[vdW-DF3-opt2] Nb3B2 in P4/mbm, Au substituting for Nb (6-fold site), 1 in 18: electronic DOS in a window of about ±0.4 eV centered on the Fermi energy = 0.385 states/eV per atom
[AM05] BaCa in R-3m, neutral N interstitial, 32-atom cell: electronic DOS in a window of about ±0.4 eV centered on the Fermi energy = 1.246 states/eV per atom